DFT results

LuNi2 Laves phase (Fd-3m) (+1.6% uniaxial strain along [001], other dimensions held) was studied in r²SCAN, where its N(E) within ~0.2 eV of EF equals 0.633 states/eV per atom.
Within rVV10, Ge2Ga2S5 (P-3m1) is found to have a ΔHf of -0.51 eV per atom.